Computed values

1. YIr2Si2 (space group I4/mmm), at 6 GPa: r²SCAN minimum optical phonon frequency ω<sub>min</sub> at the Γ point (imaginary modes negative) 114.0 cm-1
2. 2H-stannic sulfide (space group P-3m1, trigonal), strained +0.75% in shear between [11-20] and [0001]: PBE+D3(BJ) minimum optical phonon frequency ω<sub>min</sub> at the Γ point (imaginary modes negative) 200.4 cm-1
3. SnGe (tin germanide) (space group P6<sub>3</sub>mc, hexagonal), uniaxial [11-20] strain of -1.6%: PBE minimum optical phonon frequency ω<sub>min</sub> at the Γ point (imaginary modes negative) 37.02 cm-1
4. TaTiSi<sub>2</sub> (tantalum titanium silicide) (space group Cmmm, orthorhombic): PBEsol minimum optical phonon frequency ω<sub>min</sub> at the Γ point (imaginary modes negative) 33.84 cm-1